DFT results

optB88-vdW on rev-vdW-DF2 geometries run on clean (110) facet of RuAl, ordered monolayer of the thiol C6H5F9S (R-SH → RS* + ½ H2, R = 1H,1H,2H,2H-perfluorohexyl), 2.66 molecules per nm², 1 per cell (remark: not checked against measurements; r2SCAN+rVV10's magnetism here may be an artefact) finished: SAM formation energy per molecule vs the unfunctionalized surface and gas-phase precursor (negative if exothermic) = -2.78 eV
HSE06 on r²SCAN geometries run on amorphous In-Ga-Zn-O (In:Ga:Zn = 1:4:1), H atom (neighbours Ga at 1.53 Å (which has 3 O); nearest O at 2.55 and 2.58 Å) at an O vacancy holding one H (charge -1; as H on metal; the missing O was bonded to 3 Ga; nearest metals Ga at 1.6 Å, Ga at 1.7 Å, Ga at 2.1 Å, Ga at 3.4 Å and Ga at 3.5 Å) (remark: such values missed their lab check, which had only other elements; a learned potential made the glass; metals trap two of the electrons, and in HSE06 such forms are almost never as stable as charge +1) finished: ²H QCC (C_Q) = 0.081 MHz, electric-field-gradient (EFG) asymmetry η = 0.05
r²SCAN+rVV10 run on α-cristobalite SiO2(101) at a hydroxyl coverage of 4.9 nm⁻² (one OH per silanol Si), reaction O-SiHCl(OH)* + H2O → O-SiH(OH)2* + HCl (co-reactant's ligand exchange; following O-H* + SiHCl3 → O-SiHCl2* + HCl and then O-SiHCl2* + H2O → O-SiHCl(OH)* + HCl; the grafted Si is bonded to one O of the surface), 1.63 nm² cell finished: outward dipole moment change Δμ per cell after the reaction step, relative to the surface before it, excluding any gas-phase product = 0.07 e Å
RPBE//rev-vdW-DF2 run on elementary step MoOCl3* → MoCl3* + O* on O-covered Mo(110) with 10.7 preadsorbed O atoms per nm², 1.12 nm² cell (remark: the layer rearranges into a higher form than its reference, and a lower one may exist; an adsorbed state may be short-lived; it may split as it lands; a ligand has nearly left the adsorbed molecule; the layer has a lower arrangement that the search missed; the barrier may be far too high, as the path may not begin at the reactant's lowest pose; only an estimate, as no saddle converged) finished: activation barrier relative to the adsorbed reactant = 1.95 eV